First-principles data

MgCd₂Se₃ (space group Imm2), (010) facet, film thickness 12.8 Å | PBEsol | ionization potential 6.0 eV
Ca₃HfZr₂N₆ (space group C2/m), (100) facet, film thickness 14.1 Å | PBEsol | ionization potential 3.3 eV
Ba2AuCuAs2 (space group P-6m2), (11-20) surface, 4.4 Å film | r²SCAN | ionization potential 3.1 eV
gray As (space group R-3m), sheet, 2 layers | LDA | ionization potential 4.4 eV
Lu₂Ge₂O₇ (lutetium pyrogermanate) (space group C2/m), (110) facet, film thickness 10.7 Å | PBEsol | ionization potential 6.8 eV
Y2PtAs2, (11-20) film, about 8 Å thick (on the ordered crystal's own axes) | HISS (remark: doubtful: this k-mesh is coarse for a metal) | ionization potential 4.1 eV
MgCdS₂ (space group Pmmn), (010) facet, film thickness 7.9 Å | PBEsol | ionization potential 5.3 eV
BeO (space group F-43m), (110) surface, 10.8 Å film | rMGGAC | ionization potential 7.7 eV